Computed values

We ran r2SCAN meta-GGA on an additional He atom in a-TiN (in one cell, at the highest saddle of the easiest endless path, with nearby atoms Ti 1.86, Ti 1.91, Ti 2.22, Ti 2.27 Å away) (remark: a learned potential made the glass; no mode is imaginary here, as the unstable one also moves the host) and found that its ν_min of the three He modes (host fixed) is 166 1/cm, its frozen-host He vibrational frequency ν_2 (second of three in ascending order) is 382 1/cm and its wavenumber of the highest of three localised helium modes in a rigid host is 794 1/cm.